DFT results

[PET-MAD-S 1.6 (machine-learned potential)] YScN2 (110) surface (space group P4/mmm), 7.1 Å thick layer: γ_surf = 1.1 J m-2
[PBE+D4] BAlN2 (11-20) surface (space group P3m1), 4.3 Å thick layer: γ_surf = 1.8 J m-2
[PET-OMat-S (machine-learned potential)] RuNiSi2 (100) surface (space group Pmn21), 7.5 Å thick layer: γ_surf = 1.8 J m-2
[PET-OMAD-S (machine-learned potential)] ThCr2Si2-type BaPd2As2 (100) surface, 9.0 Å thick layer: γ_surf = 0.7 J m-2
[PBE] TiMo2 (001) surface (space group Fmmm), 13.1 Å thick layer (remark: doubtful: it includes the strain energy of another functional's geometry): γ_surf = 2.6 J m-2
[LDA] TiSi (titanium monosilicide) (space group Cmmm), (010)-oriented surface, 8.2 Å thick layer (remark: doubtful: it includes the strain energy of another functional's geometry): γ_surf = 1.5 J m-2
[PBE+SOC] Pt (platinum), (001)-oriented surface, 7.9 Å thick layer (remark: doubtful: it includes the strain energy of another functional's geometry): γ_surf = 1.8 J m-2 [measured: Pt (Fm-3m): mean surface energy = 2.28 J/m² (polycrystal)]
[PBEsol] CoFe (space group Cmmm), (010) surface, 8.0 Å film: γ_surf = 2.6 J m-2
[r²SCAN+D3(BJ)] rocksalt magnesium sulfide (110) surface (space group Fm-3m), 5.5 Å thick layer (remark: doubtful: it includes the strain energy of another functional's geometry): γ_surf = 1.4 J m-2
[PBE] WMoSi4 (010) surface (space group Cmmm), 11.7 Å thick layer (remark: doubtful: it includes the strain energy of another functional's geometry): γ_surf = 2.4 J m-2
[MACE-MPA-0 (machine-learned potential)] MnGaSn (100) surface (space group P4/nmm), 8.1 Å thick layer: γ_surf = 0.8 J m-2
[MACE-MPA-0 (machine-learned potential)] WFe2Al (110) surface (space group Fm-3m), 8.3 Å thick layer (remark: not the ground state): γ_surf = 2.3 J m-2
[PBEsol] TiNbO4 (100) surface (space group Cmmm), 13.2 Å thick layer: γ_surf = 0.7 J m-2
[PBE] Sc3Y2N5 (110) surface (space group I4/mmm), 4.7 Å thick layer: γ_surf = 1.0 J m-2
[PBEsol] In2AsSb (11-20) surface (space group P3m1), 6.7 Å thick layer: γ_surf = 0.4 J m-2
[MACE-MPA-0 (machine-learned potential)] Co2PBr (11-20) surface (space group P-6m2), 6.4 Å thick layer: γ_surf = 0.4 J m-2